{"formula": "Mn(OH)F2", "sg": "No. 44", "xc": "r2SCAN+U+rVV10", "atomic volume [Å3/atom]": 9.9}
{"formula": "CsCuCo2O6", "sg": "No. 2", "xc": "r2SCAN", "largest site-resolved magnetic moment [μB]": 0.81, "saturation magnetic polarisation Js [T]": 0.00, "E(lowest non-FM order) − E(FM) [meV per magnetic atom]": -21}
{"formula": "NaBiTi2O6", "sg": "No. 36", "xc": "r2SCAN+rVV10", "bulk elastic modulus [GPa]": 82}
{"formula": "Li5Co3O8", "sg": "No. 10", "xc": "r2SCAN+U", "magnetization M [μB per atom]": 0.00}
{"formula": "Nb4H5", "sg": "P-43m", "xc": "r2SCAN", "atomic volume [Å3/atom]": 9.9}
{"formula": "MgIrSn3", "sg": "No. 152", "xc": "PBE", "formation enthalpy [eV/atom]": -0.24}
{"formula": "Cs2PdBr4", "sg": "No. 139", "xc": "HSE06", "calculated energy gap [eV]": 2.86}
{"formula": "CsAsTeO6", "sg": "No. 74", "xc": "r2SCAN", "theoretical density [g/cm3]": 5.96, "cohesive energy of the solid [eV/atom]": 3.91}
{"formula": "AgMgVO4", "sg": "No. 148", "xc": "r2SCAN", "atomic volume [Å3/atom]": 13.7}
{"formula": "ZnBeS2", "sg": "I-42d", "xc": "PBE", "atomic volume [Å3/atom]": 17.1}
{"formula": "Li4SiO4", "sg": "No. 121", "experiment": "Li4SiO4 (P21/m): Young's modulus 138 GPa (ceramic)", "xc": "r2SCAN", "shear modulus μ [GPa]": 53, "E-modulus [GPa]": 132}
{"formula": "CoNi2B2", "sg": "No. 12", "xc": "r2SCAN", "theoretical density [g/cm3]": 7.83, "energy above the lowest-energy combination of other phases [meV atom⁻¹]": 47, "cohesive energy of the solid [eV/atom]": 5.52, "Fermi-level density of states [per eV per atom]": 0.47}
{"formula": "Zr5Pt3Ga", "sg": "No. 193", "xc": "r2SCAN", "atomic volume [Å3/atom]": 19.3}
{"formula": "ZnCoS2", "sg": "P3m1", "xc": "HSE06", "calculated Eg^dir [eV]": 3.01}
{"formula": "CuRhSe2", "sg": "R3m", "xc": "r2SCAN", "magnetization M [μB per atom]": 0.00}
{"formula": "Ca2GeSiN4", "sg": "Pc", "xc": "G₀W₀@r2SCAN", "calculated Eg,dir − Eg (G0W0, no excitonic effects) [eV]": 0.00}